{"formula": "OH-functionalized amorphous SiO2 (4.1 groups/nm²)", "case": "reaction O-H* + Ta(NMe2)5 → O-Ta(NMe2)4* + HNMe2 (first ligand exchange), A_cell = 1.45 nm²", "xc": "HSE06-D3(BJ)//r²SCAN+rVV10", "remark": "not checked against measurements; one patch of a glass that a learned potential made", "ΔE_ads of the pre-reaction complex (negative when bound) [eV]": -1.28, "reaction energy with reactants and products at infinite separation [eV]": -1.65, "E_rxn at the preferred site among those considered (non-interacting reactants to non-interacting products) [eV]": -2.12, "reaction energy from isolated reactants to adsorbed products (before desorption) [eV]": -1.86, "ΔE for desorption of the volatile product [eV]": 0.21}